{"formula": "VLiS2", "sg": "P31m", "case": "no spin", "xc": "r²SCAN+rVV10", "calculated minimum direct energy gap [eV]": 0.73}